Computed values

DFT (r2SCAN) predicts that L10 CoNi in P4/mmm has a magnetic moment of 1.29 μ_B/atom. As measured, Co0.5Ni0.5 (alloy, Fm-3m) has a saturation moment per atom of 1.14 μB.
strained cells' levels (r2SCAN, without spin-orbit coupling) gives InWO$_{4}$ in C2/m (temperature: 600, bands: hse06, carriers: holes, doping: 19) a hole deformation potential of 2.1 eV.
DFT (r2SCAN) gives the (001) surface of BaThO3 in Pnma a specific surface energy of 0.85 J/m2.
r2SCAN+rVV10 gives half-Heusler MgCuSb in F-43m a bulk modulus B of 78 GPa.
r2SCAN+rVV10 gives lutetium tritelluride in Cmcm a transport spin polarization (negative if minority spins dominate) of 0.00 %, a root-mean-square Fermi speed ⟨v_F²⟩^(1/2) of 14.91 10⁵ m/s, a smallest principal plasma frequency of 0.59 eV, a ρλ figure of merit of 20.2 10⁻¹⁶ Ω m², a (ρλ)_min (best transport axis) of 13.0 10⁻¹⁶ Ω m² and an unscreened plasma frequency along a of 7.28 eV.
r2SCAN+U gives Mg$_{4}$VO$_{5}$ in P6$_{3}$/mmc a modulus of elasticity in shear of 129 GPa and a Young's modulus of 310 GPa.
r2SCAN+rVV10 predicts that tetragonal thallium monosulfide in I4/mcm has a modulus of elasticity in shear of 15 GPa and a Young's modulus of 40 GPa.
hybrid DFT (HSE06) predicts that CdZnS2 in P-4m2 has a 300 K lattice thermal conductivity (LTC) along a from the Peierls–Boltzmann equation using HSE06 of 16.03 W m⁻¹ K⁻¹, a HSE06 phonon thermal conductivity in the b direction at 300 K from Boltzmann transport theory of 16.03 W m⁻¹ K⁻¹, a component of the lattice thermal conductivity tensor along c at 300 K (DFT-HSE06, BTE) of 15.38 W m⁻¹ K⁻¹, a mean free path above which phonons carry half of the heat at 300 K (Boltzmann transport, HSE06) of 203.7 nm, an average lattice thermal conductivity without isotope scattering at 300 K from the Boltzmann transport equation using HSE06 of 16.83 W m⁻¹ K⁻¹ and a relative weight of the four-phonon channel in the scattering of phonons that carry heat, from HSE06-based Boltzmann transport at 300 K of 21.0 %.
r2SCAN+U predicts that Ca2CuNi2V3O12 in P21/c has a modulus of elasticity in shear of 43 GPa and a Young's modulus of 113 GPa.
DFT (r2SCAN) predicts that Ba$_{4}$MnNb$_{3}$O$_{12}$ in Im-3m has an E$_{f}$ of -3.06 eV per atom.
r2SCANh predicts that pyrochlore Hg$_{2}$Ta$_{2}$O$_{7}$ (remark: without LO-TO splitting) has a highest phonon wavenumber at q = 0 (without LO–TO splitting) of 920 cm-1.
PBEsol, with the gap widened to HSE06's gives silicon phosphide in P4$_{2}$/m (carriers: holes) an electronic part of the relative permittivity after widening the bandgap to that of HSE06 of 9.1 and a static dielectric constant with the band gap corrected to the HSE06 value of 10.9.
r2SCAN+U gives CuBe$_{3}$AlO$_{5}$ in P3m1 (temperature: 300, grain: 20) a phonon thermal conductivity in the c direction at 300 K from the BTE with r2SCAN+U force constants of 30.45 W m⁻¹ K⁻¹.
hybrid DFT (HSE06) gives Mo$_{2}$CrSi$_{2}$B$_{6}$P$_{12}$ in C2 a theoretical band gap of 0.35 eV.
r2SCANh gives K$_{2}$CdSnTeSeS$_{2}$ in P1 a static dielectric constant ε$_{0}$ of 10.1.
a learned potential, quasi-harmonic to first order, on a structure that the potential relaxed and DFT didn't predicts that Mg3NbNi8Ga3Ge in Pm-3m has an average linear thermal expansion coefficient at 300 K (machine-learning potential) of 15.2 ppm/°C, a mean linear thermal expansion coefficient from 300 to 1000 K predicted by a machine-learning potential of 15.9 ppm/°C, a Grüneisen γ (300 K, ML potential) of 2.10, a (∂P/∂T)_V at 300 K from a machine-learned interatomic potential of 6.31 MPa/K, a linear thermal expansion coefficient along the a axis at 300 K from a machine-learning potential of 15.2 ppm/°C and a linear thermal expansivity parallel to b at T = 300 K (machine-learned force field) of 15.2 ppm/°C.
strained cells' levels (r2SCAN, without spin-orbit coupling) gives AgAuSiSe$_{3}$ in Cc (temperature: 600, bands: hse06, carriers: electrons, doping: 19) a conduction-band deformation potential of 2.2 eV.
DD-r2SCANH with spin-orbit coupling predicts that MgCd$_{2}$P$_{2}$ in P-3m1 has an excess of the smallest direct bandgap over the fundamental bandgap at the DD-r2SCANH level of 0.31 eV.
hybrid DFT (HSE06) gives ZnGa2HfN4 in I-42m an E$_{f}$ of -0.71 eV per atom.
DFT (r2SCAN) predicts that ordered Hf$_{0.5}$Zr$_{0.5}$N in P4/mmm has a bulk modulus B of 273 GPa.
DFT (r2SCAN) predicts that Ta$_{3}$W$_{2}$Al in P4/mmm has a cell volume per atom of 16.8 A^3/atom.
DFT-LDA gives Zr$_{4}$Ti$_{5}$As$_{2}$ in Pbam a magnetic moment of 0.00 μ_B/atom.
r2SCAN with the coupling to phonons predicts that SrPt$_{2}$Al in R-3m has a r2SCAN Sommerfeld coefficient of 4.73 mJ/(mol K²).
hybrid DFT (HSE06) gives Y$_{3}$C$_{2}$Cl in P-3m1 a cell volume per atom of 18.8 A^3/atom.